First-principles data

AlFe4 in I4/m | DFT (LDA) | D(E) averaged from about 0.2 eV below to about 0.2 eV above EF: 1.342 states/eV per atom | spin polarisation near the Fermi level: -2.28 % | highest spin moment of any atom: 1.862 μ_B
Cu2SiSe3 in Cc, -0.8% biaxial strain in the (010) plane | DFT (r2SCAN) | average volume per atom: 20.5 Å³ per atom
Rn in Im-3m | HSE06+D3 | calculated band-gap energy: 6.07 eV
GaAlNb6C2 in Amm2 | DFT-PBEsol | calculated band-gap energy: 0.00 eV